At the r2SCAN+D3(BJ) level, an isolated sheet of Zr3TaTe8 [#166] (1-layer) shows a nearest-neighbor distance averaged over all atoms of 2.853 Å, a z_max − z_min of the atomic positions of 3.631 Å and a lattice constant a of 7.811 Å.
According to PBEsol, a carbon-on-oxygen substitution (C_O) in Ag5Pb2O6 [#162] (sublattice concentration 1/12) has a DOS within ~0.4 eV of E_F of 0.201 states/eV per atom.
According to r²SCAN, a nickel-on-iridium substitution (Ni_Ir) in MgIrCuAl [#216] (sublattice concentration 1/8) has a lattice constant a of 6.044 Å, an average bond length at the dopant site (8 nearest neighbors) of 2.585 Å and a relative change in mean atomic volume of -0.634 %.
At the MGGAC level, a neutral boron interstitial (B_i) in SrPt4Ga2 [#136] (supercell size: 28 atoms) shows a DOS within ~0.4 eV of E_F of 0.330 states/eV per atom.
At the r2SCAN+rVV10 level, Fe2Si3Ge5As3P5 [P1] (remark: doubtful: it includes the strain energy of another functional's geometry) shows a ΔH_f of -0.13 eV/atom.
At the HSE06 level, an arsenic-on-silicon substitution (As_Si) (site 5 of 5) in Si5C7 [#6] (sublattice concentration 1/20) shows a theoretical widest band gap in the vicinity of the Fermi level of 1.186 eV and a theoretical highest occupied to lowest unoccupied eigenvalue gap of 0.000 eV.
According to PBEsol, a neutral N interstitial in SrMg2Zn2 [I4/mmm] (25-atom cell) has a DOS within ~0.4 eV of E_F of 0.562 states/eV per atom.
At the PBEsol level, the (110) surface of CrMoAs2 [Pmc21] (11.6 Å film) shows a surface energy γ of 1.47 J m⁻².
At the LDA level, a (10-10)-oriented film of platinum (approximately 10 Å thick) shows a DOS within ~0.2 eV of E_F of 1.316 states/eV per atom.
According to LDA, the (101) Y2ScIn2 surface [#127] (film 7.6 angstroms in thickness) has a DOS within ~0.2 eV of E_F of 1.379 states/eV per atom.
At the LDA level, Ir7Pt [#225] shows a DOS within ~0.4 eV of E_F of 1.099 states/eV per atom.
At the SevenNet-0 (machine-learned potential) level, a neutral oxygen interstitial (O_i) in pinchite (Hg5O4Cl2) (vs. pure elements, 44 atoms/cell) shows an E_form of 1.14 eV.
At the r²SCAN level, the (100) Pd2SeS3 surface [#4] (film 11.5 angstroms in thickness) shows a surface energy γ of 0.63 J m⁻².
According to HSE06, the (11-20) NaCuBrI surface [#156] (film 8.7 angstroms in thickness) has a surface energy γ of 0.09 J m⁻².
At the MACE-MPA-0 (machine-learned potential) level, Cs2PbBrI3 [Immm] shows a ΔH_f of -1.40 eV/atom.
According to r²SCAN, the (110) surface of La2AgP2O [C2/m] (12.1 Å film) has a theoretical E_g^dir of 0.868 eV.